Crystal, Symmetry, Case, Method, Remark, Result
wurtzite GaN, No. 186, "Fe dopant on a Ga site paired with an Al dopant on a Ga site (Fe_{Ga}–Al_{Ga}), total magnetization (μB): 5 for q = 0, 4 for q = -1", HISS, such values missed their lab check, "vertical emission energy for recombination of a conduction band electron with the defect in charge state 0 0.70 eV; vertical absorption energy for exciting an electron from the defect at charge -1 to the conduction band 1.96 eV; E_em^vert (h⁺ capture, initial q = -1) 2.10 eV; vertical absorption energy for exciting a valence band electron to the defect at charge 0 3.36 eV"
OH-terminated α-cristobalite SiO2(101) with 4.9 OH nm⁻² as single silanols, -, "reaction O-H* + La(iPrCp)3 → O-La(iPrCp)2* + iPrCpH (first ligand exchange), cell area 1.63 nm²", r²SCAN+rVV10, -, "vacuum-aligned highest occupied eigenvalue of the initial slab -8.31 eV; lowest unoccupied orbital energy of the unreacted slab on the vacuum scale -1.60 eV; highest occupied orbital energy E_HOMO of the reacted slab (vacuum level at zero, any gaseous product desorbed) -5.41 eV; vacuum-referenced LUMO level of the slab after the step and desorption of any gaseous product -1.74 eV"
monoclinic ZrO2, P21/c, "Cd on Zr's site, charge -1, spin 1/2, about C1 symmetry, nucleus: Zr with 7 O at 2.06 to 2.29 Å, 2.15 Å from the atom with the most spin", DD-PBE0 on HSE06 geometries, this charge is never the stable one, quadrupolar coupling constant of ⁹¹Zr 26.8 MHz; Voronoi atomic spin population ρ -0.008 electrons
amorphous In-Ga-Zn oxide (In:Ga:Zn = 10:1:1), -, "O atom (neighbours Ga at 1.91 Å (which has 5 O), Zn at 2.05 Å (5 O), In at 2.31 Å (6 O), In at 2.57 Å (6 O)), defect-free, quenched sample 7, rearranged to a lower form, 1 eV broadening, energy scale calibrated to ZnO's measured peak", r²SCAN with half a core hole, not checked against measurements; a learned potential made the glass, "σ_peak (O K-edge absorption, 1st of 4 peaks) 1.40 Mb; O K-edge XAS intensity at the top of peak 2 of 4 (as a cross section) 1.01 Mb; σ_abs at the 3rd of 4 O K-edge peaks 0.66 Mb; σ_abs at the 4th of 4 O K-edge maxima 0.48 Mb"
substitutional F on the O site in amorphous In-Zn-O (In:Zn = 1:3), -, mean value over the sites, HSE06 (relaxed in HSE06), a learned potential made the glass; not checked against measurements; a lower hop is often missed; one hop doesn't show how mobile it is, lowest single-jump migration energy of F (charge +1) 1.62 eV
Ru(Me-amd)2(CO)2 adsorbed on Ru(0001) precovered with 5.0 CH3 per nm², -, "1.59 nm² cell, Me-amd: N,N'-dimethylacetamidinate", optB88-vdW//rev-vdW-DF2, the same calculation in rev-vdW-DF2 missed its lab check on clean surfaces, adsorption energy ΔE_ads (exothermic negative) -2.44 eV
aqueous cleavage of the Si-Si bond of Si(OH)3-SiH2PH2 (a cluster model of phosphorus-doped silicon) by F⁻, -, "3 extra explicit H2O, [etchant] = 1 M, associative pathway", DLPNO-CCSD(T)/CBS//B3LYP-D4 plus ωB97M-V/SMD solvation, this method missed its lab check; the change with temperature is unreliable, log10 of the per-bond transition state theory rate in s⁻¹ at 80 °C in 1 M etchant 4.7
W, No. 229, "In solute atom at the (110) surface, unreconstructed vicinal (5 4 -1) surface, steps along [1-11], terrace width 11.6 Å, one In atom per 8.2 Å of step length", RPBE on rescaled PBEsol geometries, the same calculation in r2SCAN+rVV10 missed its lab check, "step-edge binding energy E_b (most favourable terrace site to most favourable step site, positive for attraction to the step) 0.38 eV; ΔE_step per unit step length (In, terrace → step) -46 meV/Å; log10 of the step-to-terrace site occupancy ratio (most stable site of each, dilute Boltzmann estimate at 25 °C) 6.4; log10 of the step-to-terrace site occupancy ratio (most stable site of each, dilute Boltzmann estimate at 200 °C) 4.0; log10 of the step-to-terrace site occupancy ratio (most stable site of each, dilute Boltzmann estimate at 400 °C) 2.8"
In2O3 glass, -, "reaction In-O + H2 → In-H + H-O of one molecule with one In-O bond, at one 2.05 Å bond selected for low product energy, attacked In coordinated by 5 O, leaving O by 3 In, In–O–In angles of 100° and 141° to the breaking bond", r²SCAN+rVV10, this method missed its lab check on reaction energies; a learned potential made the glass; other bonds change too; the search is unsure in glasses with a metal; reducing the cations instead may be far more favourable; the attacked bond doesn't fully break, "reaction free energy (25 °C, 1 bar of each gas) 0.06 eV; reaction free energy (400 °C, 1 bar of each gas) 0.56 eV; reaction free energy (900 °C, 1 bar of each gas) 1.24 eV"
"Si adatom on PdSi(001) (MnP prototype, Si-terminated)", -, ideal surface with the energetically preferred termination, DFT-r2SCAN, not checked against measurements; its lowest form is Si vacancy plus 2 × Si adatom; a lower path may exist; a lower form of the defect may exist; may depend on the cell's size; this ideal face wouldn't be stable in equilibrium, "imaginary frequency at the top of the migration barrier along [010], given as a positive number 2.6 THz"
previously adsorbate-free (111) face of Cu2O loaded with 9.7 HCl per square nanometer, -, "removal of one surface atom as H2O(g), 1.24 nm² supercell", rev-vdW-DF2//r²SCAN+rVV10, "not checked against measurements; a rebuilt layer, which a real surface needn't reach; an upper bound", "removal energy of the most easily removed site found, with surface species providing any ligands 0.73 eV"
C, No. 227, "substitutional N impurity paired with a substitutional N impurity (N_{C}–N_{C}), charge +1, spin 1/2, about D3d symmetry, nucleus: C with 4 C at 1.54 Å, 4.36 Å from the atom with the most spin, mean of 6 alike", PBEsol on HSE06 geometries, -, A_iso(¹³C) 0.67 MHz; ¹³C anisotropic hyperfine parameter b (A∥ = a + 2b) 0.20 MHz; Voronoi atomic spin population ρ 0.000 electrons
the transition state of the gas-phase oxidative addition Ru(CH2CHCH2)2 + Si2H6 → Ru(CH2CHCH2)2(SiH3)2, -, "singlet path, step 2 of 2", ωB97X-D3(BJ), -, scissile Si–Si bond distance 2.75 Å; Mayer bond index of the scissile Si–Si bond 0.27; Ru···Si separation for the shorter bond made in the reaction 2.26 Å; ruthenium–silicon Mayer bond order for the shorter bond formed during the reaction 0.97; bond distance d_Ru–Si of the longer bond created by the reaction 2.37 Å; bond order from Mayer analysis of the longer Ru–Si bond formed on going from reactants to products 0.75
hydroxylated anatase TiO2(001) with 4.7 terminal OH/nm², -, "reaction O-H* + TiBr4 → O-TiBr3* + HBr (first ligand exchange), 1.28 nm² supercell", r²SCAN+rVV10, this method missed its lab check on barriers; a lower path may exist; other bonds change too, "activation energy with respect to the adsorbed reactant 0.83 eV; overall reaction barrier, maximum energy rise from any state to a subsequent state, including product desorption 0.92 eV"
regular Ge-Ge bond near the nitrogen-incorporated GeO2/Ge(001) interface, -, "1.1 Å into the Ge from interface 2, at a site bonded to 3 Ge + 1 N", DFT-HSE06, one site in one model, "total spin magnetization in charge state 0 0.00 μ_B; shortest distance across the site, Ge-Ge (charge state 0) 2.48 Å"
a-InGaZnO (In:Ga:Zn = 1:3:2), -, "O atom (bonded to 2 Ga and 2 Zn; 2.61 Å from the defect) at an O vacancy holding two H (charge +2; as one H on metal and a hydroxyl; the missing O was bonded to 2 Ga and 2 Zn; nearest metals Zn at 1.5 Å, Ga at 1.9 Å, Zn at 2.2 Å, Ga at 2.3 Å and Ga at 3.3 Å)", DFT-r2SCAN, such values missed their lab check; a learned potential made the glass, ¹⁷O QCC (C_Q) 1.78 MHz; η (EFG) 0.73
YF3(010) slab, -, "ligand transfer F* + Si(CH3)4 → CH3* + SiF(CH3)3, which hands CH3 to a top Y atom (originally bonded to 8 F), 1.66 nm² supercell", r²SCAN+rVV10, this method missed its lab check on barriers, "reaction barrier with respect to the adsorbed reactant 2.25 eV; transition state energy with respect to the separated reactants 1.81 eV; reverse barrier height referenced to the adsorbed products 1.31 eV; overall activation energy with desorption included, taken as the largest climb from any state to a later one 2.25 eV"
"In0.5Ga0.5As (110) surface, bare before adsorption, with 2.7 × 10¹⁴ Cl atoms/cm² adsorbed", -, "reaction HCl(g) → Cl(surface) + 1/2 H2(g), 1.46 nm² supercell", r²SCAN+rVV10, "this method missed its lab check on metals; a rebuilt layer, which a real surface needn't reach; the alloy is an ordered stand-in", "integral reaction energy at this coverage, averaged from zero coverage -1.07 eV"
ordered In0.25Al0.75P, No. 215, "W interstitial defect (W_{i}), chemically ordered alloy, growth conditions giving the lowest formation energy, Δμ(W) = -0.09 eV with respect to elemental W", r²SCAN with HSE06 band edges, a lower state may be missing; the defect may not keep this charge in a larger cell; an unsure finite-size correction; not checked against measurements, "defect formation energy ΔH_D,q (q = +4, E_F = E_V) 2.94 eV"
a single Mn adatom on Mg(0001), -, -, r²SCAN+rVV10, -, nearest-neighbour distance to Mg at the preferred adsorption site 2.86 Å; height above the topmost atom of the clean surface at the most stable adsorption site 2.05 Å; unsigned Hirshfeld spin moment of the adatom in its ground-state adsorption site 5.01 μ_B
CaO(100) at zero adsorbate coverage, -, "reaction Ca* + 2 HCl(g) + NH3(g) → Ca vacancy holding 2 H + CaCl2(NH3)(g) at a top Ca atom (originally bonded to 5 O), 1.37 nm² supercell", rev-vdW-DF2//r²SCAN+rVV10, not checked against measurements, "overall reaction energy, normalised to the number of atoms removed -0.79 eV"
H3O⁺-promoted hydrolysis of the Si–N bond of the Si3N4 model cluster Si(NH2)2(OH)-NHSiH3 in water, -, "2 extra explicit H2O, [etchant] = 1 M, associative pathway", PBE0-D3(BJ)/SMD//B3LYP-D4, this method missed its lab check, "Gibbs energy change ΔG for forming the prereaction complex from the separated reactants at 25 °C -36.2 kJ mol⁻¹; Gibbs energy of activation Δ‡G for TS1 measured from the isolated reactants (formation of the Si-O bond, 25 °C) -11.6 kJ mol⁻¹; ΔG(INT1, adduct) at 25 °C relative to separated reactants -23.9 kJ mol⁻¹; ΔG(TS2, 3 H transfers) vs. separated reactants at 25 °C -19.1 kJ mol⁻¹; Gibbs free energy of the second intermediate (adduct) relative to the separated reactants at 25 °C -79.1 kJ mol⁻¹; Gibbs free energy change for forming the third intermediate (adduct) from the isolated reactants at 25 °C -36.8 kJ mol⁻¹"
180°-twisted heterobilayer of MgBr2 atop SnSe2 sliding from the stacking sequence AbC AcB to AbC BaC, -, "stacking order: bottom → top, anions: uppercase, in-plane lattices: strained to match", r²SCAN+rVV10, not checked against measurements, "lattice parameter 3.817 Å; equi-biaxial in-plane strain ε_∥ in SnSe2 0.05 %; equi-biaxial in-plane strain ε_∥ in MgBr2 -0.08 %; change in the electrostatic potential discontinuity, top-side minus bottom-side vacuum -3.0 mV; magnitude of ΔP_2D/2 on switching (out-of-plane dipole per unit area) 0.013 pC/m; interlayer binding energy per area in AbC AcB stacking 12.67 meV/Å^2"
Rh(111) surface step CH3CH(CH3)OH(a) → CH3CH(CH3)O(a) + H(a) (1.9 MeCp/nm² preadsorbed), -, supercell area of 1.57 nm², rev-vdW-DF2, -, "TS O···H distance (bond cleavage) 1.53 Å; ν‡ (magnitude of the imaginary frequency, fixed slab) 466 cm-1; Bader charge on the adsorbate in the transition state (net) -0.33 e; ZPE correction to the forward barrier -0.22 eV"